Calculated properties

C10H11N3O4 in P-1 | r2SCAN+rVV10 | electron effective mass m* 13.00 mₑ
BaLaIO6 in P312 | DFT (r2SCAN) | electron effective mass m* 0.64 mₑ
orthorhombic Li₂MgN₂H₂ in Pbcn | DFT (r2SCAN) | electron effective mass m* 0.41 mₑ
monoclinic potassium yttrium scandium oxide (K₃Y₂ScO₆) in C2/m | DFT (r2SCAN) | electron effective mass m* 0.76 mₑ
elpasolite Cs₂NaLuCl₆ in Fm-3m | r2SCAN+rVV10 | electron effective mass m* 1.40 mₑ
orthorhombic strontium zincate (SrZnO₂) in Pna2₁ | DFT (r2SCAN) | electron effective mass m* 0.37 mₑ
triclinic C₁₆H₁₄Br₂S₂ in P1 | r2SCAN+rVV10 | electron effective mass m* 2.40 mₑ
monoclinic CH₆GeI₃N₃ in P2₁/c | r2SCAN+rVV10 | electron effective mass m* 1.30 mₑ
C10H12S4 in P-1 | r2SCAN+rVV10 | electron effective mass m* 3.50 mₑ
monoclinic lithium calcium plutonium oxide (LiCa₂PuO₆) in P2₁/c | DFT (r2SCAN) | electron effective mass m* 8.40 mₑ
GeSiAsP in P3m1 | r2SCAN+rVV10 | electron effective mass m* 0.36 mₑ
tetragonal thallium aluminum telluride (TlAlTe₂) in I4/mcm | r2SCAN+rVV10 | electron effective mass m* 0.41 mₑ